Computed values

C6H16Cl2CuN8O2S2 in P2_1/c was studied in r2SCAN+rVV10, where its occupation n_3p per Cl atom equals 5.7 and its centre of gravity of the occupied Cl 3p states with respect to the top of the valence band equals -1.33 eV.
Au7Zn2 in P-3m1 was studied in r²SCAN, where its occupation n_5d per Au atom equals 9.8, its Au 5d-band center vs. EF (occupied states) equals -4.58 eV, its occupation n_3d per Zn atom equals 10 and its Zn 3d-band center vs. EF (occupied states) equals -7.79 eV.
La2Rh4AuSb3 in P-4m2 was studied in r²SCAN, where its occupation n_5d per La atom equals 2.1, its La 5d-band center vs. EF (occupied states) equals -2.54 eV, its occupation n_4f per La atom equals 0.2, its La 4f-band center vs. EF (occupied states) equals -1.80 eV, its occupation n_4d per Rh atom equals 8.5 and its Rh 4d-band center vs. EF (occupied states) equals -2.53 eV.
Ag5Au6Ga in Immm was studied in r²SCAN, where its occupation n_4d per Ag atom equals 9.9, its Ag 4d-band center vs. EF (occupied states) equals -4.67 eV, its occupation n_5d per Au atom equals 9.7, its Au 5d-band center vs. EF (occupied states) equals -4.51 eV, its occupation n_4s per Ga atom equals 1.5 and its Ga 4s-band center vs. EF (occupied states) equals -6.68 eV.